Compound  Symmetry  System  Method  Remark  Best power factor with electrons, as a mean over directions, by a model fitted to full matrix elements [μW/(cm K²)]
ZnSiAsP  Cc  carriers: electrons  a model fitted to full electron-phonon transport (PBEsol, on bands fitted to HSE06's, with spin-orbit coupling)  -  21
LiScO2 (lithium scandate)  I41/amd, tetragonal  -  a model fitted to full electron-phonon transport (PBEsol, on bands fitted to HSE06's)  -  5.3
alpha-LiAlO2  R-3m  -  a model fitted to full electron-phonon transport (PBEsol, on bands fitted to HSE06's)  -  6.5
CdI2-type germanium diiodide  P-3m1, trigonal  carriers: electrons  a model fitted to full electron-phonon transport (PBEsol, on bands fitted to HSE06's, with spin-orbit coupling)  -  4.0
SnGa2MgN4  I-42m, tetragonal  -  a model fitted to full electron-phonon transport (PBEsol, on bands fitted to HSE06's)  -  17
ScNaTe2  R-3m, rhombohedral  -  a model fitted to full electron-phonon transport (PBEsol, on bands fitted to HSE06's)  not converged  14
WSe2 (tungsten diselenide)  R3m, rhombohedral  -  a model fitted to full electron-phonon transport (PBEsol, on bands fitted to HSE06's, with spin-orbit coupling)  -  110
delafossite CuAlO2  R-3m  -  a model fitted to full electron-phonon transport (PBEsol, on bands fitted to HSE06's)  -  11